First-principles data

We ran MS1 on Al substituting for Si (site 4 of 5) in Ti3Si5C8 (Pm) (1 in 10) and found that its calculated largest spacing between adjacent energy levels near the Fermi level is 1.050 eV and its calculated highest occupied to lowest unoccupied eigenvalue gap is 0.000 eV. When a (010)-oriented surface of orthorhombic RuPdGeSi (Pmn21) (d_slab = 11.3 Å) is calculated with HSE06, the calculated energy gap is 0.0 eV.